Computed values

r2SCAN+D3(BJ) gives monoclinic AgCuLiCsBr4 in #5 (remark: doubtful: it includes the strain energy of another functional's geometry) a mixing enthalpy with respect to I222 CsLiCu2Br4 and I222 CsLiAg2Br4 of 2.158 meV atom⁻¹.